{"compound": "cubic double perovskite ScPb₂TaO₆", "method": "r2SCAN", "hole conductivity effective mass (directional harmonic mean) [m₀]": 0.500}